First-principles data

formula	system	functional	remark	result
Si–N bond-breaking reaction between NH2O⁻ and a cluster mimicking silicon nitride (Si(NHSiH3)2F-NHSiH3) under aqueous conditions	extra explicit waters: 3, etchant: 1 M, mechanism: associative	PBE0-D3(BJ)/SMD//B3LYP-D4	this method missed its lab check; the vibrations don't confirm a saddle	ΔG_TS1 relative to the sum of the isolated reactants (Si–O bond making, T = 25 °C) 30.7 kJ/mol
the aqueous cleavage of the Si-N bond of SiF3-N(SiH3)2 (a cluster model of silicon nitride) by water (helped by F⁻)	3 further explicit waters, etchant at 1 mol/L, associative path	ωB97M-V/SMD//B3LYP-D4	this method missed its lab check; no saddle was found, so a constrained structure stands in for it; in ωB97M-V/SMD it lies below a neighboring minimum, so is no barrier from that side	ΔG_TS1 relative to the sum of the isolated reactants (Si–F bond making, T = 25 °C) 25.7 kJ/mol
Si-Si bond-breaking attack of HF2⁻(aq) on the Si(SiH3)F2-SiH3 cluster model of silicon	extra explicit waters: 3, etchant: 1 M, mechanism: associative	ωB97M-V/SMD//B3LYP-D4	this method missed its lab check; in ωB97M-V/SMD it lies below a neighboring minimum, so is no barrier from that side; the vibrations don't confirm a saddle	ΔG_TS1 relative to the sum of the isolated reactants (Si–F bond making, T = 25 °C) 12.3 kJ/mol
aqueous cleavage of the Si-O bond of Si(OH)2-O in the ring Si(OH)2O(Si(OH)2O)2 (a cluster model of strained SiO2) by water	model with 3 extra explicit waters, reacting associatively in pure water	PBE0-D3(BJ)/SMD//B3LYP-D4	this method missed its lab check; in ωB97M-V/SMD it lies below a neighboring minimum, so is no barrier from that side	Gibbs energy change at 25 °C on going from the separated reactants to transition state 1 (Si-O formation accompanied by 2 H transfers) 64.6 kJ/mol
Si–O bond cleavage in SiF3-OSiH3 (a cluster model of SiO2) by OH⁻ in aqueous solution	extra explicit waters: 3, etchant: 1 M, mechanism: associative	PBE0-D3(BJ)/SMD//B3LYP-D4	this method missed its lab check; no saddle was found, so a constrained structure stands in for it; in ωB97M-V/SMD it lies below a neighboring minimum, so is no barrier from that side	ΔG at 25 °C from the separated reactants to the first transition state (Si–O bond formation with hydrogen transfer) 36.5 kJ/mol
wet-etch step in which HF in water breaks the Ge-H bond of GeF3-H	extra explicit waters: 3, etchant: 1 M, mechanism: associative	ωB97M-V/C-PCM//B3LYP-D4	this method missed its lab check; no saddle was found, so a constrained structure stands in for it	ΔG_TS1 relative to the sum of the isolated reactants (Ge–O bond making, T = 25 °C) 35.1 kJ/mol
the aqueous cleavage of the Ge-S bond of Ge(OH)3-SGeH3 (a cluster model of sulfur-passivated germanium) by HF with H3O⁺	3 further explicit waters, etchant at 1 mol/L, its parts already together, associative path	LC-ωPBE-D3(BJ)/SMD//B3LYP-D4	this method missed its lab check; in ωB97M-V/SMD it lies below a neighboring minimum, so is no barrier from that side	ΔG at 25 °C from the separated reactants to the first transition state (Ge–F bond formation with hydrogen transfer) 50.0 kJ/mol; ΔG(TS3, Ge–S cleavage) vs. separated reactants at 25 °C 54.9 kJ/mol
aqueous GeCl2(OH)-OGeH3 + H2O2 reaction (Ge–O cleaved, etchant O–O bond preserved, GeO2 cluster model)	extra explicit waters: 3, etchant: 1 M, mechanism: associative	r²SCAN-D4/SMD//B3LYP-D4	this method missed its lab check; in ωB97M-V/SMD it lies below a neighboring minimum, so is no barrier from that side	ΔG at 25 °C from the separated reactants to the first transition state (Ge–O bond formation with hydrogen transfer) 20.0 kJ/mol; relative Gibbs energy of TS2 (hydrogen transfer, 25 °C, separated reactants as zero) 21.1 kJ/mol